Task: estimate the r2SCAN meta-GGA result for cubic Al1 Cu3 Li4 P4 (space group P-43m).
Answer: density 3.56 g/cm^3, formation energy ΔEcp relative to the most competing phases 75 meV/atom, atomisation energy per atom 3.44 eV atom⁻¹ and D(EF) 0.35 per eV per atom

Task: estimate the r2SCAN meta-GGA result for La2CeO5 (space group Imm2) (no spin).
Answer: density 6.16 g/cm^3 and atomisation energy per atom 6.93 eV atom⁻¹